{"compound": "Cs2MnSnTe4", "space_group": "P-1", "system": "Bi_Mn, 1 in every 4 substituted", "method": "DFT (PBEsol)", "ΔE_sub [eV]": 0.56}
{"compound": "double perovskite Ba2FeWO6", "space_group": "Fm-3m", "system": "Bi_Fe, 1 in every 4 substituted", "method": "TM", "remark": "doubtful: it includes the strain energy of another functional's geometry", "ΔE_sub [eV]": 2.61}
{"compound": "K5AuBi2", "space_group": "R-3m", "system": "Rb substituting for K (next to 6 Bi and 8 K), 1 in 20", "method": "PET-OMat-S (machine-learned potential)", "ΔE_sub [eV]": 0.05}
{"compound": "AgIn3P2Te2", "space_group": "P-4m2", "system": "Ge_P, 1 in every 8 substituted", "method": "r2SCAN meta-GGA", "ΔE_sub [eV]": 1.02}
{"compound": "Pt7In", "space_group": "Fm-3m", "system": "Cd_In, 1 in every 8 substituted", "method": "r2SCAN meta-GGA", "remark": "doubtful", "ΔE_sub [eV]": 0.50}
{"compound": "Y3PtGa3", "space_group": "P-1", "system": "Zn substituting for Ga (next to 1 Ga and 3 Pt), 1 in 12", "method": "r2SCAN+SOC", "remark": "doubtful: it includes the strain energy of another functional's geometry", "ΔE_sub [eV]": 0.64}
{"compound": "Hf3NbN4", "space_group": "R-3m", "system": "Ta_Nb, 1 in every 4 substituted", "method": "mBEEF", "remark": "doubtful: it includes the strain energy of another functional's geometry", "ΔE_sub [eV]": 0.36}
{"compound": "W2N3", "system": "C_N (3-fold site) in a sheet, 1 in every 21 substituted", "method": "r2SCAN meta-GGA", "ΔE_sub [eV]": 2.26}
{"compound": "Hf2Zr3TiN6", "space_group": "C2/m", "system": "Ta_Hf, 1 in every 6 substituted", "method": "PET-OMat-S (machine-learned potential)", "ΔE_sub [eV]": 1.67}
{"compound": "Pb3Sn3SSe5", "space_group": "P3m1", "system": "Sb_Sn (site 2 of 3), 1 in every 12 substituted", "method": "r2SCAN+rVV10+SOC", "remark": "doubtful", "ΔE_sub [eV]": 0.92}
{"compound": "Mg2Rh", "space_group": "I4/mcm", "system": "Ag_Mg, 1 in every 16 substituted", "method": "PET-MAD-S 1.6 (machine-learned potential)", "ΔE_sub [eV]": 0.92}
{"compound": "tetragonal AgGaS2", "system": "Fe_Ga, 1 in every 8 substituted", "method": "DFT (PBEsol)", "ΔE_sub [eV]": 1.45}
{"compound": "Zr4CuAs", "space_group": "P4/mcc", "system": "Pd_Cu, 1 in every 4 substituted", "method": "HSE06 hybrid DFT", "remark": "doubtful: it includes the strain energy of another functional's geometry", "ΔE_sub [eV]": -1.35}
{"compound": "Hf4Nb2Al3C3", "space_group": "C2/c", "system": "In_Al (site 2 of 2), 1 in every 6 substituted", "method": "DFT (PBEsol)", "ΔE_sub [eV]": 0.09}
{"compound": "Sc8As3SeS4", "space_group": "R-3m", "system": "P_As, 1 in every 6 substituted", "method": "r2SCAN meta-GGA", "ΔE_sub [eV]": -0.35}
{"compound": "wurtzite MgTe", "space_group": "P63mc", "system": "Mo substituting for Mg, 1 in 24", "method": "WC", "remark": "doubtful: it includes the strain energy of another functional's geometry", "ΔE_sub [eV]": 4.87}
{"compound": "FeB", "space_group": "Cmcm", "system": "Sc_Fe, 1 in every 12 substituted", "method": "HSE06 hybrid DFT", "remark": "doubtful: it includes the strain energy of another functional's geometry", "ΔE_sub [eV]": -0.43}
{"compound": "SrYBS4", "space_group": "P21/m", "system": "Be substituting for B, 1 in 4", "method": "r2SCAN meta-GGA", "ΔE_sub [eV]": -0.23}
{"compound": "Ru2Al3", "space_group": "I4/mmm", "system": "Ag_Al (next to 6 Al and 8 Ru), 1 in every 15 substituted", "method": "SevenNet-0 (machine-learned potential)", "ΔE_sub [eV]": 2.81}
{"compound": "BaSr2Ti3O9", "space_group": "P-3m1", "system": "Nb_Ti (site 1 of 2), 1 in every 6 substituted", "method": "PET-MAD-S 1.6 (machine-learned potential)", "ΔE_sub [eV]": 1.29}
{"compound": "ZrIrIn5", "space_group": "P4/mmm", "system": "Hf_Zr, 1 in every 4 substituted", "method": "r2SCAN meta-GGA", "ΔE_sub [eV]": 0.72}
{"compound": "FeRhCo2", "space_group": "I-4m2", "system": "Ni_Rh, 1 in every 8 substituted", "method": "r2SCAN meta-GGA", "ΔE_sub [eV]": 0.02}
{"compound": "Al8P3As2Sb3", "space_group": "Cm", "system": "Si_As (site 1 of 2), 1 in every 4 substituted", "method": "r2SCAN+rVV10", "ΔE_sub [eV]": 2.01}
{"compound": "Hg3Zn2Te5", "space_group": "C2", "system": "Ga_Hg (site 2 of 2), 1 in every 9 substituted", "method": "MACE-MPA-0 (machine-learned potential)", "ΔE_sub [eV]": 0.05}